First-principles data

Compound	Space group	Theory	Energy relative to the composition-weighted average of ScGaO3 and InGaO3 in their R3c forms [meV/atom]
ScInGa2O6	#146	LDA	4.712